DFT results

## alpha-SnO, two-dimensional structure, layer number N = 1
vdW-DF results
electron affinity: 2.07 eV
experiment: SnO (P4/nmm): electron affinity = 3.8 eV (printed film about 4 nm thick, UPS)

## tetragonal CaBiS$_2$F (#129), two-dimensional structure, 2-layer
PBE+D3 results
hole mass (harmonic mean over directions): 0.082 m_e

## rhombohedral KTiPBr (#160), (11$\bar{2}$0)-oriented surface, film thickness 7.5 Å
PBEsol results
remark: doubtful: the cells may differ in a second way, such as a distortion that only some of them made, so their differences needn't come from the stated change
electron affinity: 2.47 eV

## monoclinic NaLaAg$_2$Zn$_2$ (#8), (010)-oriented surface, film thickness 9.3 Å
PBEsol results
work function: 3.48 eV